## tetragonal PICl₆ (space group #113), pressurized to 2 GPa
r2SCAN+D3(BJ) results
R(589 nm): 13.66 %
refractive index at a wavelength of 589 nm: 2.172
extinction coefficient κ (λ = 589 nm): 0.000
refractive index at a wavelength of 193 nm: 1.529
extinction coefficient κ (λ = 193 nm): 0.299

## tetragonal K₃Mg₂F₇ (space group #139)
r²SCAN results
R(589 nm): 2.858 %
refractive index at a wavelength of 589 nm: 1.407
extinction coefficient κ (λ = 589 nm): 0.000
refractive index at a wavelength of 193 nm: 1.482
extinction coefficient κ (λ = 193 nm): 0.000

## monoclinic ScBiSb₂S₃Te₃ (space group #6)
rev-vdW-DF2 results
R(589 nm): 57.91 %
refractive index at a wavelength of 589 nm: 5.196
extinction coefficient κ (λ = 589 nm): 3.315
refractive index at a wavelength of 193 nm: 1.078
extinction coefficient κ (λ = 193 nm): 1.467

## cubic TaInF₃ (space group #221)
GGA-PBEsol results
remark: doubtful: a missing or small moment may come from starting with too little spin, or none
R(589 nm): 67.85 %
refractive index at a wavelength of 589 nm: 0.482
extinction coefficient κ (λ = 589 nm): 1.950
refractive index at a wavelength of 193 nm: 1.530
extinction coefficient κ (λ = 193 nm): 0.622

## tetragonal Nb₃W₄Mo (space group #123)
SCAN+rVV10 results
R(589 nm): 58.45 %
refractive index at a wavelength of 589 nm: 3.258
extinction coefficient κ (λ = 589 nm): 3.638
refractive index at a wavelength of 193 nm: 1.139
extinction coefficient κ (λ = 193 nm): 3.482

## Ta8SeS3 (space group I4mm), at 12 GPa
r2SCAN+rVV10 results
remark: doubtful: the k-mesh, or the interpolation on it, may be too coarse
R(589 nm): 54.06 %
refractive index at a wavelength of 589 nm: 3.153
extinction coefficient κ (λ = 589 nm): 3.195

## orthorhombic V₃C (space group #63)
r²SCAN results
remark: doubtful: two programs disagree under PBEsol
R(589 nm): 55.23 %
refractive index at a wavelength of 589 nm: 4.043
extinction coefficient κ (λ = 589 nm): 3.270
extinction coefficient κ (λ = 193 nm): 2.551

## cubic CuVO₃ (space group #204), biaxially strained by +1.6% in the (111) plane
GGA-PBEsol results
remark: doubtful: two programs disagree under PBEsol
R(589 nm): 27.40 %
extinction coefficient κ (λ = 589 nm): 1.440

## cubic SrCaFeGeO₆ (space group #216), lattice fixed to that of SrCaFeSnO₆
GGA-PBEsol results
R(589 nm): 38.53 %
refractive index at a wavelength of 589 nm: 1.348
extinction coefficient κ (λ = 589 nm): 1.805
refractive index at a wavelength of 193 nm: 2.065
extinction coefficient κ (λ = 193 nm): 0.685

## Ge5CdSe4Te2 (space group Pmm2)
rMS-RPBEl results
R(589 nm): 55.75 %
refractive index at a wavelength of 589 nm: 3.720
extinction coefficient κ (λ = 589 nm): 3.369
refractive index at a wavelength of 193 nm: 0.843
extinction coefficient κ (λ = 193 nm): 2.148

## trigonal ZrTaNi₂Au₂Al₂ (space group #156)
r²SCAN results
R(589 nm): 47.94 %
refractive index at a wavelength of 589 nm: 4.191
extinction coefficient κ (λ = 589 nm): 2.292
refractive index at a wavelength of 193 nm: 1.772
extinction coefficient κ (λ = 193 nm): 2.168

## Ag2HgPbS2Te2 (space group Aem2)
GGA-PBEsol results
R(589 nm): 30.76 %
extinction coefficient κ (λ = 589 nm): 1.269
refractive index at a wavelength of 193 nm: 1.548
extinction coefficient κ (λ = 193 nm): 1.883

## orthorhombic ordered Ge₁.₅Si₁.₅C (space group #25), -3.6% strain along [001], no Poisson relaxation
GGA-PBEsol results
R(589 nm): 36.71 %
refractive index at a wavelength of 589 nm: 4.003
extinction coefficient κ (λ = 589 nm): 0.520
refractive index at a wavelength of 193 nm: 1.312
extinction coefficient κ (λ = 193 nm): 2.937

## orthorhombic Ta₃Pt₅ (space group #65)
r²SCAN results
R(589 nm): 57.51 %
refractive index at a wavelength of 589 nm: 3.864
extinction coefficient κ (λ = 589 nm): 3.566
refractive index at a wavelength of 193 nm: 1.695
extinction coefficient κ (λ = 193 nm): 2.341

## orthorhombic CSe (space group #62), pressurized to 0.5 GPa
evGW0@PBEsol results
remark: doubtful: the result may owe much to the strain of another method's geometry
R(589 nm): 11.14 %
refractive index at a wavelength of 589 nm: 2.002
refractive index at a wavelength of 193 nm: 2.511
extinction coefficient κ (λ = 193 nm): 1.189

## Zr5TaSiC3 (space group P3m1)
GGA-PBEsol results
R(589 nm): 53.42 %
refractive index at a wavelength of 589 nm: 3.228
extinction coefficient κ (λ = 589 nm): 3.137
refractive index at a wavelength of 193 nm: 1.643
extinction coefficient κ (λ = 193 nm): 1.970